Simulation summary

| Formula | Case | Theory | Remark | Net Ru growth per cycle (100 °C) [atoms/nm²] | Net Ru growth per cycle (200 °C) [atoms/nm²] | Net Ru growth per cycle (300 °C) [atoms/nm²] | Net Ru growth per cycle (400 °C) [atoms/nm²] |
|---|---|---|---|---|---|---|---|
| Ru(MeCp)2/CH3CH(CH3)OH thermal ALD of Ru on Ru(0001) | doses: 10 Pa for 2 s then 100 Pa for 10 s, with 5 s purges | a mean-field microkinetic model on r²SCAN+rVV10//rev-vdW-DF2 (worse than guessing on published processes) | this model missed its lab check; the model has no sink for the precursor's carbon, so any that stays limits growth; no growth of Ru, with solid C favoured; that may be false, as this functional puts deposition too far uphill | 0.00 | 0.00 | 0.00 | 0.00 |